With PBEsol ΔSCF on r²SCAN+rVV10 geometries, we obtain for a C atom (in C3H9Si; bonded to 3 H and Si; one of 3 alike) of the adsorbed product of the step O-H* + SiMe3(NMe2) → O-SiMe3* + HNMe2 on (101) surface of α-cristobalite SiO2 bearing 2.4 trimethylsiloxy and 2.4 OH groups per square nanometer (coverage 0.61 per nm²) (remark: not checked against measurements; one of several forms of this termination; the product may have lower forms) a ΔE_B(C 1s) relative to C bound to one Si and 3 H in gaseous (CH3)3SiN(CH3)2 of -0.94 eV. Calculations on a C atom (bonded to 2 H, N and C; one of 3 alike) of intact adsorbed NEt3 on hydroxylated monoclinic HfO2(-111), with 2.3 terminal OH and 2.3 bridging OH per nm² (coverage 0.76 per nm²) with r²SCAN ΔSCF on r²SCAN+rVV10 geometries (remark: not checked against measurements) yield a core-level C 1s binding-energy shift (relative to C bonded to 2 H, N and C in gaseous NEt3) of -0.48 eV, an initial-state part of the C 1s shift (relative to C bonded to 2 H, N and C in gaseous NEt3) of 0.70 eV and a final-state (screening) part of the C 1s shift (relative to C bonded to 2 H, N and C in gaseous NEt3) of -1.18 eV. Calculations on a C atom (bonded to 2 H and 2 C; one of 2 alike) of intact adsorbed BuNH2 on Cl-terminated Si(100)-(2×1) (one Cl per dimer atom) (coverage 0.85 per nm²) with PBEsol ΔSCF on r²SCAN+rVV10 geometries (remark: not checked against measurements) yield a core-level C 1s binding-energy shift (relative to C bonded to 2 H and 2 C in gaseous BuNH2, 1.52 and 1.52 Å from its heavy neighbours) of 0.17 eV. With r²SCAN ΔSCF on r²SCAN+rVV10 geometries, we obtain for a C atom (in C2H6Ga; bonded to 3 H and Ga; one of 2 alike) of reacted GaMe3 (split into C2H6Ga (on F) and CH3 (on Al)) on amorphous Al2O3 bearing 7.2 fluorine atoms per square nanometer (coverage 0.90 per nm²) (remark: not checked against measurements; one small patch, and a learned potential made the glass; the surface is metastable, as it has a lower form; other products may be lower) a C 1s core-level shift (CLS) referenced to C with 3 H and one Ga as bonded neighbors in the free TMGa molecule of 1.33 eV, an initial-state part of the C 1s shift (relative to C bonded to 3 H and Ga in gaseous GaMe3) of 2.15 eV and a final-state (screening) part of the C 1s shift (relative to C bonded to 3 H and Ga in gaseous GaMe3) of -0.82 eV.